Calculated properties

compound; symmetry; case; method; remark; result
O-deficient site (V_O) with added H close to the a-ZrO2/a-SiO2 interface; -; 0.3 Å into the amorphous ZrO2 from interface 1; DFT-HSE06; "one site in one model; this method missed its lab check"; isotropic Zr-91 hyperfine coupling of the atom with the most spin (charge state 0) 75.2 MHz
the gas-phase oxidative addition Cu(acac) + H2O → CuH(acac)(OH); -; acac: acetylacetonate; PBE0-D3(BJ)//ωB97X-D3(BJ); "the same calculation in ωB97M-V missed its lab check on transition metals' reaction enthalpies; a species has a lower, rearranged form"; reaction enthalpy at 298 K 90.7 kJ/mol
hafnium boride HfB2; P6/mmm; O at a vacancy trap on the Hf sublattice, O next to 1 B; DFT-r2SCAN; not checked against measurements; "binding energy of interstitial O to the vacancy (positive if they attract, without zero-point energy) 1.74 eV; binding energy of interstitial O to the vacancy (positive if they attract, with zero-point energy) 1.78 eV"
SiF2CH3(ads) → SiFCH3(ads) + F(ads) on Ti5Si3(0001) with mixed Si/Ti termination; -; -; rev-vdW-DF2; "this method missed its lab check; the program warned about an electronic state"; activation barrier from the adsorbed reactant 1.09 eV
AlN(0001) with 3/4 ML of F (1 ML = one per top-layer Al atom); -; "Cl atom (bonded to Zr; one of 2 alike) of intact adsorbed ZrCl4, coverage 1.00 per nm²"; r2SCAN+rVV10; "the slab has an unscreened polarization field; a bond of the surface opens"; "bond length Cl-Zr 2.30 Å; height above the adsorbate-free surface's top heavy atom 2.9 Å"
wurtzite CdS; P63mc; Pd(i) center; G0W0@r2SCAN + r2SCAN+rVV10 relaxation energies; "a lower state may be missing; less sure for a partly filled d or f shell; not converged with the cell's size; not checked against measurements"; transition level above valence band (+1/0) 1.05 eV
product complex of the gas-phase ligand exchange PtH2(CH3)Cp + AlH3 → PtH3Cp + AlH2(CH3); -; singlet; r2SCAN-D4//ωB97X-D3(BJ); not checked against measurements; enthalpy at 298 K relative to the separated reactants -124.9 kJ/mol
amorphous InGaZnO4 cooled from the melt at 3 K/ps; -; "O atom (bonded to 1 Ga and 3 Zn; 3.31 Å from the defect) at an O vacancy with one H 2.4 Å away (charge -1; as H on metal; the missing O was bonded to 2 Ga and 1 Zn; the metals nearest to the vacant site are Zn at 1.4 Å, Ga at 1.4 Å, Ga at 2.0 Å, Zn at 3.4 Å and Zn at 3.7 Å)"; HSE06 on r2SCAN geometries; "such values missed their lab check; a learned potential made the glass; it may ionize in a larger cell; metals trap two of the electrons, and in HSE06 such forms are almost never as stable as charge +1"; quadrupole coupling C_Q of ¹⁷O -2.86 MHz
hafnium zirconium oxide HfZrO4; Pc; Co(Hf) center, polar orthorhombic phase, Hf and Zr in alternate (001) planes, charge -1, spin 2, about C1 symmetry, nucleus: O with 2 Zr at 2.09 to 2.22 Å, 1 Co at 2.22 Å and 1 Hf at 2.23 Å, 2.22 Å from the atom with the most spin; DFT-HSE06; -; net p spin on the atom (in its PAW sphere) 0.064 electrons
(110) facet of ZnF2; -; reaction Zn(OH)2* → Zn vacancy + Zn(OH)2(g) at a top Zn atom (originally bonded to 5 F), 1.65 nm² cell; r2SCAN+rVV10; not checked against measurements; desorption energy of the etch product 4.46 eV
Si3H8 adsorbed on Si-terminated Mo3Si(110) precovered with 7.4 Br per nm²; -; 1.35 nm² cell; RPBE//rev-vdW-DF2; "the same calculation in rev-vdW-DF2 missed its lab check on clean surfaces; it may split as it lands"; adsorption energy (negative if bound) 0.24 eV
monoclinic HfO2; P21/c; Ta(Hf)–Y(Hf) pair, charge +1, spin 1/2, about C1 symmetry, nucleus: O with 3 Hf at 2.06 to 2.17 Å, 2.6 Å from the atom with the most spin; PBEsol on HSE06 geometries; -; "isotropic ¹⁷O hyperfine coupling a -10.6 MHz; axial ¹⁷O hyperfine coupling b (A∥ = a + 2b) -18.9 MHz; quadrupole coupling eQVzz/h of ¹⁷O -1.67 MHz; net spin on the atom (in its Voronoi cell) 0.122 electrons"
3C-CSi; F-43m; Co(Si) center, net spin 0 μB at charge +1 and 1 μB at charge 0; DD-r2SCAN; "a lower electronic state was found; such values missed their lab check"; "emission width at 0 K (electron capture at charge +1) 0.41 eV; emission width at 0 K (hole capture at charge 0) 0.42 eV"
reaction Rh(EtCp)(CO)2* + O* → Rh(CO)2* + cyclo[C(CH2CH3)(O)CHCHCHCH]* on Rh(111); -; -; harmonic transition-state theory on optB88-vdW//rev-vdW-DF2; "the same calculation in rev-vdW-DF2 missed its lab check on barriers; a ligand is bound by another atom than usual; the saddle is only one stage's, and another may be higher; DFT didn't follow the whole path"; log10 of the backward rate constant in s⁻¹ (300 °C, per site at unit coverages) 0.5
R-3c α-Ga2O3 with 1.56% Ti_Ga (Ti concentration 6.5×10²⁰ cm⁻³); -; periodic array of neutral dopants, at the undoped r2SCAN lattice, site symmetry 1; DFT-r2SCAN; "not checked against measurements; another form is close in energy, and other methods may prefer it"; "mean nearest-neighbor distance of Ti 2.043 Å; shortest nearest-neighbor distance of Ti 1.935 Å; longest nearest-neighbor distance of Ti 2.109 Å; displacement of Ti from the lattice site 0.04 Å; magnetic moment per dopant 1 μB; mean nearest-neighbor distance of the replaced atom in the undoped host 1.999 Å"
initially unpassivated palladium (100) surface with chlorine adsorbed to an areal density of 19.8 atoms/nm²; -; removal of one surface atom as PdCl2(g), 1.21 nm² cell; r2SCAN+rVV10; "not checked against measurements; a rebuilt layer, which a real surface needn't reach; an upper bound; its electronic state is in doubt; r2SCAN+rVV10's magnetism here may be an artefact"; removal energy (at the easiest site found, with any ligands taken from the surface) 3.77 eV